DFT results

Q: What does r2SCAN+rVV10 with HSE06 band edges give for bismuth oxyiodide (001)/hafnium silicate (110)?
A: The valence offset (film less substrate) is 2.61 eV.

Task: estimate the r2SCAN+rVV10 with HSE06 band edges result for the tungsten disilicide (110)–single-layer molybdenum ditelluride interface (remark: this method failed a lab check: a barrier's change between two contacts, against spectra).
Answer: electron barrier 0.562 eV and hole barrier 0.814 eV